- Ag2PdO2 (space group Immm), +2.4% biaxial strain in the (001) plane: DFT (PBE) energy relative to the unstrained cell 7.826 meV/atom, mean in-plane stress, positive in tension 3.708 GPa
- ordered Zr0.5Ti0.5Si (space group Pmmm): PET-OMAD-S (machine-learned potential) (remark: without LO-TO splitting) highest zone-center phonon 367 cm⁻¹
- Fe2PtPd9 (space group P4/mmm), on the lattice of Fe2PtNi9: DFT (PBE) mean distance to the nearest neighbour 2.500 Å, mean distance from the Pd site to its 12 nearest neighbours 2.534 Å
- cuprostibite (Cu2Sb), +0.75% biaxial strain in the (001) plane: WC density of states within about 0.2 eV of the Fermi level 0.320 states/eV per atom